Simulation summary

HfWC$_2$ (P4/mmm, no. 123) by GGA-PBEsol => cell volume per atom 11 Å^3/atom